Calculated properties

Crystal  System  Method  Remark  Fermi contact coupling A_iso of ¹⁷O [MHz]  Principal ¹⁷O hyperfine coupling constant of smallest magnitude [MHz]  Principal ¹⁷O HFCC (middle in magnitude) [MHz]  Largest-magnitude ¹⁷O A-tensor principal component [MHz]
amorphous InGaZnO4 (a-InGaZnO4)  O atom (neighbours Ga at 1.88 Å (which has 5 O), Zn at 1.96 Å (3 O), In at 2.07 Å (4 O); 2.64 Å from the defect) at an O vacancy (charge +1; the missing O was bonded to 1 In, 1 Ga and 1 Zn; nearest metals Ga at 1.7 Å, Zn at 2.1 Å, In at 2.2 Å, Zn at 2.8 Å and Zn at 3.0 Å)  LAK on r2SCAN geometries  not checked against measurements; a learned potential made the glass; this form is never the stable one in HSE06  -19.7  -9.4  -9.9  -39.7